Computed values

AlCuIrTi [F-43m], (110) surface, 8.5 Å film; HSE06; theoretical E_gap 0.00 eV
SbTaO4 [Pnna], N substitutional on O (2-fold site), 6.25% N; LAK; cell spin magnetic moment 1 μB; highest spin moment of any atom 0.577 μB
InY3Mg2 [P-3m1], (11-20) surface, 10.6 Å film; r²SCAN+SOC; work function Φ 3.69 eV
Bi2AsTe [R-3m], (10-10) surface, 7.8 Å film; HSE06; theoretical E_gap 0.00 eV